DFT results

Calculations on $\mathrm{Ge_{As}}$ in zinc-blende gallium arsenide (charge -1, atom: Ga with 1 Ge at 2.40 Å and 3 As at 2.47 Å, 2.4 Å from the defect) with r2SCAN ΔSCF (remark: such values missed their lab check, which had only other elements; one k-point can split like atoms by about 0.3 eV) yield a Ga 2p core-level shift relative to the perfect crystal of -0.60 eV, a Ga 2p initial-state CLS vs. defect-free bulk of -0.56 eV and a final-state term of the Ga 2p CLS (referenced to the defect-free bulk) of -0.04 eV.
With transition-state theory on rev-vdW-DF2//r2SCAN+rVV10, we obtain for the reaction EtSH → SEt* + H* (by S-H scission; EtSH = ethanethiol) on bare Cu(111) (0.88 nm² cell, gas at 10 Pa) (remark: this method missed its lab check on sticking probabilities) an Arrhenius activation energy of the surface reaction starting from the adsorbed state at 250 °C of 0.34 eV, a log10 of the rate constant from the adsorbed state in s⁻¹ at 250 °C of 9.7, a log10(k$_{rev}$/s⁻¹) at 250 °C of 4.3 and a log10 of the reaction probability at 250 °C of -0.6.
Calculations on interstitial O near the Si(001)/Si$_{4}$O$_{5}$N$_{2}$ interface (0.9 Å into the Si from interface 2, bonded to 2 Si at charge 0) with r²SCAN (remark: one site in one model; shallow levels aren't counted) yield a charge state of lowest formation energy over the whole Si band gap of 0.00 e.
With r2SCAN+rVV10//rev-vdW-DF2, we obtain for the reaction SiHN(CH3)2* → SiN(CH3)2* + H* on Ni/Si-terminated NiSi(111) (remark: not checked against measurements) a reaction energy with each species adsorbed separately of -0.48 eV.
With rev-vdW-DF2, we obtain for CH$_{3}$CH$_{2}$C(C)O* + O* -> CH$_{3}$CHC(C)O* + OH* on Mo (321) a r(C···H) of the scissile bond in the transition structure of 1.45 Å, a hydrogen-oxygen distance in the activated complex (bond being formed) of 1.22 Å, a magnitude of the TS imaginary frequency with the slab atoms held fixed of 1415 cm-1, a transition-state net Bader charge of the adsorbate of -2.24 e and a ZPE correction to E$_{a}$,fwd of -0.16 eV.
With ωB97M-V//ωB97X-D3(BJ), we obtain for the gas-phase dissociation InMeCl2⁺ → InMeCl + Cl⁺ (remark: not checked against measurements) a dissociation energy at 0 K of 7.07 eV.
With transition-state theory on HSE06-D3(BJ)//r2SCAN+rVV10, we obtain for the reaction H* + H* → H2(g) (recombinative desorption) at neighbouring atoms of two dimers in one row (Si-H and Ge-H) on H-terminated Si$_{0.75}$Ge$_{0.25}$(001)-(2×1) at the in-plane lattice parameter of Si (−1.0% strain) (2.36 nm² surface cell) (remark: r2SCAN+rVV10 missed its lab check on barriers; one random arrangement of the alloy) a log10 of the rate constant in s⁻¹ at 400 °C of -0.7, a log10 of the rate constant in s⁻¹ at 600 °C of 2.8, a log10 of the rate constant in s⁻¹ at 800 °C of 5.0 and a log10 of the rate constant in s⁻¹ at 1000 °C of 6.5.
Calculations on Pt on C's site in 3C-SiC (F-43m) (neutral, 1e20 defects/cm³) with HSE06 (partly with r2SCAN force constants) + T-matrix and Boltzmann transport (remark: the same calculation in r2SCAN missed its lab check; from a small supercell, whose images affect the defect strongly) yield a k$_{L}$ (T = 300 K, boundary scattering length 20 nm) of 29.1 W/mK, a k$_{L}$ (T = 300 K, boundary scattering length 100 nm) of 60.4 W/mK and a k$_{L}$ (T = 300 K, boundary scattering length 1000 nm) of 89.2 W/mK.